{"compound": "a Si vacancy near the interface of HfSiO4 on Si(001)", "system": "0.4 Å into the Si from interface 1, the upper (001) face of Si against HfSiO4, at a site bonded to 2 O + 2 Si", "method": "HSE06", "remark": "one site in one model; one charge is only metastable; includes a wider rearrangement of the stack; not converged with the cell's size; this method missed its lab check; includes rebonding", "ΔQ (0/-1) [amu^½ Å]": 20.4}
{"compound": "amorphous In-Ga-Zn oxide (In:Ga:Zn = 2:1:1)", "system": "O atom (bonded to 3 In and 1 Zn; 3.94 Å from the defect) at interstitial H (charge +1; as a hydroxyl; nearest metals Zn at 2.5 Å, In at 2.6 Å, Zn at 2.7 Å, Ga at 2.9 Å and Zn at 2.9 Å)", "method": "r2SCAN", "remark": "not checked against measurements; a learned potential made the glass; includes a lasting rearrangement of the glass; without the cell's charged background, about 0.2 eV higher per unit of positive charge; with the core hole its sign may differ", "O 1s BE shift (initial state only) vs. mean O BE of the defect-free film [eV]": -0.23, "initial-state O 1s core-level binding energy shift relative to the same atom in the defect-free structure [eV]": 0.10}
{"compound": "atomic B on the Cu(100) surface", "system": "1.7 B atoms/nm², most stable site", "method": "rev-vdW-DF2", "B local vibrational mode (LVM) frequency, lowest of three, host frozen [1/cm]": 286, "vibrational wavenumber of B in the frozen host (intermediate mode of three) [1/cm]": 599, "B local vibrational mode (LVM) frequency, highest of three, host frozen [1/cm]": 603}
{"compound": "otherwise H-covered Si(001)-2×1", "system": "band of the Ge-H stretch of GeH2 bonded to two Si (the higher in wavenumber of 2 such; one mode per cell) at the reacting site before the step Cl* + H* → HCl(g) (with both atoms from the first of two neighbouring top atoms that aren't dimerised (SiH-Cl and GeH-H); each site atom also has an outer H), 2.4 nm² cell", "method": "rev-vdW-DF2", "remark": "not checked against measurements", "infrared intensity per cell for polarization perpendicular to the surface [km/mol]": 4.3}
{"compound": "amorphous In2O3", "system": "In atom (bonded to 6 O at 2.10 to 2.22 Å), defect-free, quenched sample 7", "method": "r2SCAN", "remark": "such values missed their lab check, which had only other elements; a learned potential made the glass", "C_Q(¹¹⁵In) [MHz]": 135, "asymmetry parameter η of the electric field gradient tensor": 0.27}
{"compound": "Al(C2H5)3Cl adsorbed on Al-terminated D023-ZrAl3(110)", "method": "rev-vdW-DF2", "minimum bond length from adsorbed-species carbon to surface aluminum [Å]": 2.45, "minimum bond length from adsorbed-species chlorine to surface aluminum [Å]": 2.35, "longest Al–C bond in the adsorbed species [Å]": 2.04, "maximum C-C bond length within the adsorbate [Å]": 1.54, "Al–Cl bond length in the adsorbate [Å]": 2.38}
{"compound": "amorphous Nb2O5", "system": "one H2O molecule, at one cell's lowest site, centred 1.66 Å from the nearest atom of the undisturbed glass, closest contact H to O 1.54 Å, at rest", "method": "r2SCAN+rVV10", "remark": "a learned potential made the glass; bonds of the glass change; for the intact gas, which may also react with the glass; counted from a lower form of the glass", "highest harmonic vibrational wavenumber of the guest in the rigid glass [1/cm]": 3660, "harmonic vibrational frequency of the guest's 2nd highest mode with the glass atoms frozen [1/cm]": 2720, "harmonic wavenumber ν̃ of the 3rd highest guest mode in a rigid glass matrix [1/cm]": 1570, "4th largest harmonic wavenumber of the guest species with the host immobilized [1/cm]": 910, "5th largest harmonic wavenumber of the guest species with the host immobilized [1/cm]": 800, "6th largest harmonic wavenumber of the guest species with the host immobilized [1/cm]": 520}
{"compound": "N on O's site with added H near the interface of amorphous Al2O3 on β-Ga2O3(-201)", "system": "3.3 Å into the β-Ga2O3 from interface 1", "method": "HSE06", "remark": "one site in one model; the passivant doesn't stay bonded at the defect", "total spin moment in charge state +6 [μB]": 0.00}
{"compound": "monoclinic zirconium dioxide", "space_group": "P2₁/c, no. 14", "system": "germanium–silicon complex (Ge(Zr)–Si(Zr)), charge +1, spin 1/2, about C1 symmetry, nucleus: Si with 4 O at 1.64 to 1.68 Å, part of the defect, 2.84 Å from the atom with the most spin", "method": "r2SCAN on HSE06 geometries", "remark": "the isotropic part lacks core polarization", "²⁹Si Fermi contact term [MHz]": 19.4, "b(²⁹Si) (A∥ = a + 2b) [MHz]": 0.66}
{"compound": "amorphous mixed oxide of indium, gallium and zinc in the atomic proportions 2:1:2", "system": "O atom (bonded to 3 In; 3.18 Å from the defect) at an O vacancy (charge 0; the missing O was bonded to 2 Ga and 1 Zn; nearest metals Ga at 1.3 Å, Zn at 1.9 Å, Ga at 2.7 Å, Zn at 2.8 Å and In at 3.4 Å)", "method": "r2SCAN", "remark": "such values missed their lab check; a learned potential made the glass; includes a lasting rearrangement of the glass", "oxygen-17 quadrupolar coupling C_Q [MHz]": 4.52, "asymmetry parameter η of the electric field gradient tensor": 0.40}
{"compound": "aluminum nitride (AlN)", "system": "hafnium–hafnium complex (Hf(Al)–Hf(Al)), charge -2, atom: Al with 4 N at 1.76 to 1.90 Å, 3.4 Å from the defect", "method": "HSE06 ΔSCF on r2SCAN geometries", "remark": "such values missed their lab check, which had only other elements", "change in aluminum 2p binding energy from its perfect-crystal value [eV]": -1.55}
{"compound": "silicon carbide (SiC)", "space_group": "P6₃mc, no. 186", "system": "Si-site W at the C core of the vacancy-type Frank partial dislocation, 4H polytype, Burgers vector 1/4[0001], line along ⟨11-20⟩, fault plane (0001), lowest core structure found, one defect per 12.3 Å of line", "method": "HSE06 on r2SCAN geometries", "remark": "the same calculation in r2SCAN missed its lab check in Si", "defect–dislocation binding energy at midgap EF, q = 0 at the core and q = +1 in the bulk, positive for attraction [eV]": 2.34, "dislocation binding energy of the defect with charge +1, positive if attractive [eV]": 2.14, "dislocation binding energy of the defect with charge 0, positive if attractive [eV]": 2.46}
{"compound": "Er:ZrO₂ in the antipolar Pbca phase, 6.25 cation% Er, with compensating V_O on 1.56% of O sites", "system": "clamped to the polar phase's (111) plane at 0% biaxial strain, in its own lowest orientation, one quasi-random Zr30Er2O63 cell", "method": "HSE06 on r2SCAN+rVV10 geometries", "remark": "not checked against measurements", "energy referenced to the polar Pca21 film [meV per formula unit]": -3.0}
{"compound": "α-cristobalite SiO₂(101) slab bearing 4.9 single silanols (≡Si-OH) per square nanometer of surface", "system": "band of the torsion of SH bonded to Mo (mixed with the Mo-S stretch of SH bonded to Mo; one mode per cell) at the reacting site after the step O-MoOCl3* + H2S → O-MoOCl2(SH)* + HCl (earlier: MoOCl4 binds at O-H and loses Cl as HCl), 1.6 nm² cell", "method": "PBEsol", "remark": "not checked against measurements; the product may have lower forms; less sure, as it couples to atoms that were held; rough, from few k-points", "in-plane IR intensity per cell (x + y) [km/mol]": 29}
{"compound": "gas-phase TS for protolytic formation of Ta(HCOO)(CH₃)₃Cl from Ta(CH₃)₃Cl₂ and HCOOH with release of HCl", "system": "singlet path", "method": "ωB97X-D3(BJ)", "interatomic distance R(H-Cl) of the incipient bond [Å]": 1.42, "Mayer bond order of the developing hydrogen–chlorine bond": 0.69}
{"compound": "polar orthorhombic hafnia", "space_group": "Pca2₁, no. 29", "system": "oxygen-site carbon, on the O site with 4 Hf neighbours at a mean 2.18 Å, net spin 0 μB at charge +2 and 1 μB at charge +1, in a metastable form at charge +1", "method": "r2SCAN", "remark": "it has rearranged away from the named sites; such barriers missed their lab check, and real ones can be far lower", "Marcus-theory energy barrier to electron capture, initial charge +2 [eV]": 0.01, "classical hole capture barrier at charge +1 from the configuration coordinate diagram [eV]": 1.75, "ΔEb for h⁺ capture (Marcus), initial charge state +1 [eV]": 1.61}
{"compound": "gas-phase ligand exchange TiHCpCl2 + AlH3 → TiH2CpCl + AlH2Cl", "method": "collision-limit rate theory on r2SCAN-D4//ωB97X-D3(BJ)", "remark": "not checked against measurements; no saddle was found, and the real rate may be far lower; the pair may be trapped as a complex", "upper bound on log10 k_HPL at 100 °C (k in cm³/molecule/s)": -13.3, "upper bound on log10 k_HPL at 200 °C (k in cm³/molecule/s)": -12.2, "upper bound on log10 k_HPL at 300 °C (k in cm³/molecule/s)": -11.5, "upper bound on log10 k_HPL at 400 °C (k in cm³/molecule/s)": -10.9}
{"compound": "fully H-terminated diamond (111), i.e. one H atop each top-layer C", "system": "ordered monolayer of the alkyne C14H26 (C-H* + R-C≡CH → C-CH=CHR*, R = dodecyl), 4.56 molecules per nm², 1 per cell", "method": "rev-vdW-DF2", "remark": "this kind of calculation missed its lab check; such tilts were far too large", "tail tilt angle θ from the surface normal [deg]": 38}
{"compound": "a-GaZnO (Ga:Zn = 5:1)", "system": "O atom (neighbours Ga at 1.86 Å (which has 4 O), Ga at 1.86 Å (4 O), Ga at 1.95 Å (5 O)), defect-free, quenched sample 4, rearranged to a lower form, 1 eV broadening, energy scale calibrated to ZnO's measured peak", "method": "r2SCAN with a full core hole", "remark": "not checked against measurements; a learned potential made the glass", "O K-edge XAS peak cross-section (1st of 4 peaks) [Mb]": 1.11, "σ_abs at O K-edge peak 2 of 4 [Mb]": 0.96, "O K-edge absorption cross section at the 3rd of 4 peaks [Mb]": 0.99, "O K-edge XAS peak cross-section (peak 4 of 4) [Mb]": 0.41}
{"compound": "Al₃Hf", "space_group": "I4/mmm, no. 139", "system": "free-standing [100] NW (diameter 1.15 nm), D022 structure, 24 atoms per repeat, as Al18Hf6, 300 K, current along the wire", "method": "PBEsol on rescaled r2SCAN geometries", "remark": "not checked against measurements; partly reconstructed from the ideal cut", "G_ball [G₀]": 5.40, "ballistic conductance per unit cross-sectional area [×10¹⁵ S/m²]": 0.403, "ballistic conductance per area normalized to the bulk value": 0.774, "electrical conductivity normalized to the bulk value for the same constant relaxation time": 0.288}
{"compound": "a-InGaO (In:Ga = 1:5)", "system": "O atom (bonded to 2 Ga; 3.20 Å from the defect) at an O vacancy holding two H (charge 0; as two H on metals; the missing O was bonded to 3 Ga; nearest metals Ga at 1.9 Å, Ga at 1.9 Å, Ga at 2.1 Å, Ga at 3.1 Å and Ga at 3.6 Å)", "method": "LAK on r2SCAN geometries", "remark": "such values missed their lab check; a learned potential made the glass", "oxygen-17 quadrupolar coupling C_Q [MHz]": 5.55}
{"compound": "reaction MoH2Cp2* + O* → MoH2(cyclo[CCHCHCHCH])(Cp)* + OH* on Mo(321) precovered with 10.8 O per nm²", "system": "1.67 nm² cell", "method": "r2SCAN+rVV10//rev-vdW-DF2", "remark": "the same calculation in rev-vdW-DF2 missed its lab check on clean surfaces' barriers; the barrier may be far too high, as the path may not begin at the reactant's lowest pose; the clean surface's cell may differ in width; it binds differently on the clean surface", "change in apparent activation energy relative to the clean surface, both measured from the gas phase [eV]": 3.75}
{"compound": "trivalent silicon defect bonded to three oxygen atoms near the SiO₂/Si(001) interface in model 4", "system": "3.3 Å into the amorphous SiO2 from interface 1, total charge 0, reaction: Si• + HF → Si-F + H", "method": "HISS", "remark": "one path at one site in one model; not checked against measurements", "asymptotic reaction energy (separated reactants to separated products) [eV]": -1.12}
{"compound": "the aqueous cleavage of the Ga-O bond of Ga(OH)2(H2O)-OIn(OH)2(H2O) (a cluster model of an oxide of In, Ga, Zn or Sn, such as IGZO or ITO) by HF2⁻", "system": "3 further explicit waters, etchant at 1 mol/L, a path on which the metal first binds the new group", "method": "PBE0-D3(BJ)/SMD//B3LYP-D4", "remark": "this method missed its lab check; includes the metal's uptake of water; the metal may hold too few waters; forms with a further bridge, which can be much lower, were left out", "free energy of intermediate 2, with the bond unbroken and a new non-aqua ligand on the metal centre, relative to the isolated reactants at 25 °C [kJ mol⁻¹]": -51.4, "relative Gibbs energy of the post-reaction complex (25 °C, separated reactants as zero) [kJ mol⁻¹]": -39.7}
{"compound": "gas-phase ligand exchange Ni(CH2CHCH2)Cp + SiF4 → NiCpF + SiF3CH2CHCH2", "method": "PBE0-D3(BJ)//ωB97X-D3(BJ)", "remark": "not checked against measurements", "298 K reaction enthalpy [kJ mol⁻¹]": 110.0}
{"compound": "H transfer to the surface (SiH₃N(CH₃)₂* → SiH₂N(CH₃)₂* + H*) on the Si-terminated (112) slab of tetragonal WSi₂ with a preadsorbed W layer of 18.5 atoms nm⁻²", "system": "1.24 nm² cell", "method": "harmonic transition-state theory on r2SCAN+rVV10//rev-vdW-DF2", "remark": "the same calculation in rev-vdW-DF2 missed its lab check on clean surfaces' barriers; a pose with a barely broken bond is lower; an adsorbed state may be short-lived; it may split as it lands; the saddle has no imaginary mode on a rigid slab; the layer is metastable; may be too fast, as any rise to the separated fragments isn't counted", "log₁₀ of the forward rate constant kf (s⁻¹) at 200 °C": 11.3, "log₁₀ of the forward rate constant kf (s⁻¹) at 300 °C": 11.6, "log₁₀ of the forward rate constant kf (s⁻¹) at 400 °C": 11.8}
{"compound": "amorphous In-Ga-Zn oxide (In:Ga:Zn = 4:1:1)", "system": "In atom (bonded to 6 O; 3.07 Å from the defect) at an O vacancy (charge +2; the missing O was bonded to 4 In; nearest metals In at 2.2 Å, In at 2.5 Å, In at 2.5 Å, In at 2.6 Å and In at 3.1 Å)", "method": "HSE06 on r2SCAN geometries", "remark": "such values missed their lab check, which had only other elements; a learned potential made the glass", "C_Q(¹¹⁵In) [MHz]": -163}
{"compound": "disilicon dinitride oxide (Si₂N₂O)", "space_group": "Cmc2₁, no. 36", "system": "boron–fluorine complex (B(Si)–F(O)), charge -1, spin 1/2, about C1 symmetry, nucleus: Si with 1 O at 1.63 Å and 3 N at 1.69 to 1.75 Å, 3.26 Å from the atom with the most spin", "method": "r2SCAN on HSE06 geometries", "remark": "this charge is never the stable one; the isotropic part lacks core polarization", "²⁹Si Fermi contact term [MHz]": -61.0, "b(²⁹Si) (A∥ = a + 2b) [MHz]": -3.97}
{"compound": "TaAl3", "space_group": "I4/mmm", "system": "D022 structure, in shear on (001) along [010], other stresses relaxed", "method": "RPBE", "Cauchy shear stress at 21% shear strain [GPa]": 14.8}
{"compound": "Ir(hfac)(CO)₂* → Ir(CF₃C(O)CC(CF₃)O)(CO)₂* + H* on Ir(211) with 7.7 NH nm⁻² preadsorbed", "system": "1.82 nm² cell, hfac: hexafluoroacetylacetonate", "method": "r2SCAN+rVV10//rev-vdW-DF2", "remark": "the same calculation in rev-vdW-DF2 missed its lab check on clean surfaces' barriers; the barrier may be far too high, as the path may not begin at the reactant's lowest pose; it binds differently on the clean surface", "change in apparent activation energy relative to the clean surface, both measured from the gas phase [eV]": 2.62}
{"compound": "a-InZnO (In:Zn = 1:1)", "system": "Zn atom (bonded to 4 O; 2.78 Å from the defect) at interstitial H (charge -1; as a hydroxyl; nearest metals Zn at 2.5 Å, In at 2.6 Å, In at 2.8 Å, Zn at 2.8 Å and In at 3.5 Å)", "method": "r2SCAN", "remark": "not checked against measurements; a learned potential made the glass; it may ionize in a larger cell; metals trap two of the electrons, and in HSE06 such forms are almost never as stable as charge +1; includes a lasting rearrangement of the glass; without the cell's charged background, about 0.2 eV higher per unit of positive charge; with the core hole its sign may differ", "Zn 1s BE shift (initial state only) vs. mean Zn BE of the defect-free film [eV]": -0.10, "initial-state Zn 1s core-level binding energy shift relative to the same atom in the defect-free structure [eV]": 0.13}
{"compound": "amorphous ZrO₂ on an amorphous SiO₂ substrate", "system": "O atom (bonded to 1 Si at 1.63 Å and 2 Zr at 2.12 to 2.19 Å; 5.0 Å from the defect's centre; 0.1 Å into the amorphous ZrO2 from the interface) at an O vacancy (charge 0; 2.8 Å into the amorphous ZrO2 from the interface) in a stack", "method": "r2SCAN ΔSCF on HSE06 geometries", "remark": "atoms' shifts narrowly missed their lab check; one small model of the interface; includes a wider rearrangement of the stack; atoms move off their sites", "ΔEB(O 1s) referenced to the average line position inside the a-ZrO₂ layer without the defect [eV]": 0.77}